DFT results

1. VP₄/3C-SiC (110) Schottky junction: r2SCAN with HSE06 band edges (remark: this method failed its lab check) Schottky barrier Φn -0.04 eV, Schottky barrier Φp 2.26 eV
2. PrHg (110) (Pm3̄m) on SiGe (110) (F4̄3m): r2SCAN+rVV10 d_min (film–substrate) 2.96 Å, interface dipole barrier -1.50 eV
3. LaPt₂ (100) (Fd3̄m) on LaMg₂ (100) (Fd3̄m): r2SCAN+rVV10 interfacial work of separation 2.68 J/m^2, d_min (film–substrate) 2.60 Å, contact potential across the interface 1.09 eV
4. interface between Tl (0001) and PbWO₄ (101): r2SCAN+rVV10 interlayer distance at the interface 2.67 Å
5. RuB₂/SiGe (001) Schottky junction: r2SCAN with HSE06 band edges (remark: this method failed its lab check) Schottky barrier Φn 0.66 eV, Schottky barrier Φp 0.38 eV
6. La/GaSb (110) Schottky junction: r2SCAN meta-GGA interfacial energy γ -3.61 J/m^2
7. Td-MoTe₂/single-layer Bi₂Se₃ junction: r2SCAN+rVV10 work of adhesion W_adh for rigid separation 0.270 J/m^2, equilibrium interlayer distance deq 3.219 Å, contact work function 4.830 eV, vacuum level shift on adding the 2D layer 0.158 eV
8. CuGaTe₂ (110) (I4̄2d) on CdSnAs₂ (110) (I4̄2d): r2SCAN+rVV10 interfacial work of separation 1.19 J/m^2, closest approach of atoms across the junction 2.35 Å, interface dipole potential step -0.01 eV
9. NdHg (110) (Pm3̄m) on RuO₂ (100) (P4₂/mnm): r2SCAN+rVV10 interfacial work of separation 3.96 J/m^2, d_min (film–substrate) 2.23 Å, contact potential across the interface -2.37 eV
10. AlₓGa₁₋ₓN (x = 0.875)–AlN heterointerface on AlN(101̄0): HSE06 + SOC conduction-band offset (AlN minus Al₀.₈₇₅Ga₀.₁₂₅N) 0.234 eV, calculated Eg(Al₀.₈₇₅Ga₀.₁₂₅N) 5.297 eV, calculated Eg(AlN) 5.635 eV
11. ZrSe₂/PtS₂ bilayer: r2SCAN+rVV10 with HSE06 band edges conduction-band offset (ZrSe₂ minus PtS₂) -0.641 eV
12. film of amorphous Al₀.₆Si₀.₄N₁.₁₃ on GaN: r2SCAN meta-GGA (remark: a learned potential made the glass) mass density of the insulator 2.848 g/cc, ion-clamped dielectric constant of the insulator 4.014
13. Au (100) (Fm3̄m) on InSe (0001) (P6̄m2): r2SCAN+rVV10 d_min (film–substrate) 2.77 Å, interface dipole barrier 0.61 eV
14. TiS₂ (0001) (P3̄m1) covered by AuSn₄ (001) (Ccce): r2SCAN+rVV10 with HSE06 band edges (remark: this method failed a lab check: a barrier's change between two metals on one substrate) Schottky barrier Φn 0.26 eV, Schottky barrier Φp 0.35 eV
15. PtTa/amorphous HfSiO₄ interface: r2SCAN meta-GGA (remark: a learned potential made the glass; this method failed a lab check: effective work function on HfO₂) effective work function of the metal on the dielectric 4.504 eV
16. Gd₂BiO₂ (103) (I4/mmm) on MoC (101̄0) (P6̄m2): r2SCAN+rVV10 interfacial work of separation 1.66 J/m^2, d_min (film–substrate) 1.45 Å, contact potential across the interface -1.45 eV
17. Au₃Zn/Ga₂AsP (001) Schottky junction: r2SCAN with HSE06 band edges (remark: this method failed its lab check) Schottky barrier Φn 1.32 eV, Schottky barrier Φp 0.49 eV
18. P63/mmc MoS2(0001) on Pm-3m SrTiO3(100): r2SCAN+rVV10 interfacial work of separation 0.49 J/m^2, d_min (film–substrate) 2.83 Å, interface dipole barrier -0.17 eV
19. β-AlₓIn₁₋ₓGaO₃ (x = 0.75)–β-Ga₂O₃ heterointerface on β-Al₀.₇₅Ga₁.₂₅O₃(010): a dielectric-dependent hybrid + SOC conduction-band offset (β-Ga₂O₃ minus β-Al₀.₇₅In₀.₂₅GaO₃) -0.516 eV, calculated Eg(β-Al₀.₇₅In₀.₂₅GaO₃) 5.644 eV, calculated Eg(β-Ga₂O₃) 5.204 eV
20. P4/mmm MnIr(110) on F-43m BeTe(110): r2SCAN+rVV10 (remark: this method failed a lab check: work of separation) interfacial work of separation 2.16 J/m^2
21. Mo₂N (001) (I4₁/amd) on LaSe (100) (Fm3̄m): r2SCAN+rVV10 interfacial work of separation 1.86 J/m^2, d_min (film–substrate) 2.58 Å, contact potential across the interface 1.30 eV
22. In₀.₀₆₂₅Ga₀.₉₃₇₅As₀.₈₁₂₅P₀.₁₈₇₅–AlₓGa₁₋ₓAs (x = 0.125) heterointerface on GaAs(001): HSE06 + SOC conduction-band offset (Al₀.₁₂₅Ga₀.₈₇₅As minus In₀.₀₆₂₅Ga₀.₉₃₇₅As₀.₈₁₂₅P₀.₁₈₇₅) 0.040 eV, valence-band offset (In₀.₀₆₂₅Ga₀.₉₃₇₅As₀.₈₁₂₅P₀.₁₈₇₅ minus Al₀.₁₂₅Ga₀.₈₇₅As) 0.006 eV, calculated Eg(In₀.₀₆₂₅Ga₀.₉₃₇₅As₀.₈₁₂₅P₀.₁₈₇₅) 1.393 eV, calculated Eg(Al₀.₁₂₅Ga₀.₈₇₅As) 1.439 eV
23. Sn3Pt on amorphous ZrO2: r2SCAN with HSE06 band edges (remark: a learned potential made the glass; doubtful) Schottky barrier Φp 3.653 eV
24. ZnSiO₃ (110) (C2/c) on SrZnF₄ (101) (I4₁/a): r2SCAN+rVV10 interfacial work of separation 1.21 J/m^2, d_min (film–substrate) 1.88 Å, interface dipole barrier 1.72 eV